Simulation summary

Crystal	Symmetry	Case	Method	Remark	Result
monoclinic Sr$_2$AlGeAs	P2$_1$/m	(100)-oriented surface, 14.6-Å-thick slab	HISS	doubtful: it includes the strain energy of another functional's geometry	γ$_{surf}$ 0.3 J/m2
cubic WO$_2$	Fm$\bar{3}$m	(110)-oriented surface, 13.8-Å-thick slab	DFT (PBEsol)	-	DOS within ~0.2 eV of E$_F$ 0.646 states/eV per atom
cubic Zr$_4$CuSe$_4$S$_4$	F$\bar{4}$3m	-	SevenNet-l3i5 (machine-learned potential)	-	Hill-averaged shear modulus G$_H$ 24.36 GPa; isotropic Young's modulus in the Voigt–Reuss–Hill (VRH) scheme 64.24 GPa; C$_{11}$ 86.58 GPa; C$_{12}$ 45.17 GPa; C$_{44}$ 27.15 GPa; VRH Poisson's ratio 0.318
Y2ScGa6	P-31m	neutral Sc vacancy, 54-atom cell, from the pure elements	PET-OMat-S (machine-learned potential)	-	defect formation energy 2.6 eV
orthorhombic Cd$_2$ZnSe$_3$	Imm2	substitutional Cu on the Cd site (Cu$_{\mathrm{Cd}}$), 1 out of 10	DFT (PBEsol)	-	substitutional energy 1.4 eV
monoclinic Ge$_8$S$_3$SeTe$_4$	Cm	-	hybrid DFT (HSE06)	-	formation energy per atom -0.1 eV atom⁻¹
Cs2Bi2O5	P1	-	DFT (PBEsol)	-	unit-cell edge length a 5.891 Å; b 6.604 Å; unit cell dimension c 6.886 Å
monoclinic Ga$_4$AlN$_3$P$_2$	C2	(100)-oriented surface, 11.5-Å-thick slab	hybrid DFT (HSE06)	-	calculated VBM–CBM gap 1.1 eV
La4AsTe3	R-3m	(10-10) surface, 5.1 Å film	DFT (r2SCAN)	-	work function Φ 2.9 eV
orthorhombic HfTi$_2$C	Cmmm	-	SG4	-	DOS within ~0.4 eV of E$_F$ 0.861 states/eV per atom
monoclinic MnCoPtNi$_6$	Cm	-	DFT (PBEsol)	-	DOS within ~0.4 eV of E$_F$ 1.389 states/eV per atom; electron spin polarization in an energy window around E$_F$ -34.11 %; maximum site-projected spin moment 3.093 Bohr magnetons; ΔE$_{mix}$ vs. C2/m Co$_2$PtNi$_6$ and C2/m Mn$_2$PtNi$_6$ 4.611 meV atom⁻¹
Mg3La	P63/mmc	-	DFT (PBEsol)	-	DOS within ~0.2 eV of E$_F$ 0.919 states/eV per atom
monoclinic Sn$_2$Ge$_5$	Cm	substitutional B on the Ge site (B$_{\mathrm{Ge}}$) (site 3 of 10), 1 out of 30	PET-OMAD-S (machine-learned potential)	-	substitutional energy 0.8 eV
tetragonal LaAc	P4/mmm	-	DFT (r2SCAN)	doubtful: the cell and its end members may not have kept one structure	mixing energy relative to Ac and La in the Fm$\bar{3}$m structure 7.036 meV atom⁻¹
MgLa2PtO6	P21/c	(010) surface, 11.3 Å film	MACE-MPA-0 (machine-learned potential)	-	γ$_{surf}$ 1.2 J/m2
trigonal Ge$_3$Si$_2$C	P3m1	neutral Ge on the C site (Ge$_{\mathrm{C}}$), 54-atom simulation cell, with respect to the elemental phases	SevenNet-0 (machine-learned potential)	-	defect formation energy -1.8 eV
In$_3$GaSe$_3$S	-	two-dimensional crystal	HISS	-	ionization potential 6.8 eV
B20 NiSi	P2$_1$3	substitutional Cd on the Ni site (Cd$_{\mathrm{Ni}}$), 1 out of 16	DFT (PBEsol)	-	substitutional energy 4.1 eV
orthorhombic Na$_3$LiS$_4$	C222	-	vdW-DF3-opt1	doubtful	hole effective mass (harmonic mean over directions) 1.046 m₀
tetragonal ZrPd$_{14}$Au	P4/mmm	neutral O at an interstitial site (O$_{\mathrm{i}}$), 32-atom simulation cell, with respect to the elemental phases	hybrid DFT (HSE06)	doubtful: it includes the strain energy of another functional's geometry	defect formation energy 0.5 eV
monoclinic Ni$_4$ZnO$_5$	C2/m	(100)-oriented surface, 8.5-Å-thick slab	DFT (PBEsol)	not the ground state; doubtful	electron spin polarization in an energy window around E$_F$ -16.21 %; maximum site-projected spin moment 1.018 Bohr magnetons
NaCl-type SrO	-	substitutional As on the O site (As$_{\mathrm{O}}$), 1 out of 16	PBEsol+D3(BJ)	-	maximum site-projected spin moment 0.515 Bohr magnetons
β-Ti3Au	Pm-3n	Pt substituting for Ti, 1 in 24	hybrid DFT (HSE06)	-	DOS within ~0.4 eV of E$_F$ 0.549 states/eV per atom
orthorhombic Sr$_3$Ca$_5$	Cmmm	-	PET-OMat-S (machine-learned potential)	-	formation energy per atom 0.0 eV atom⁻¹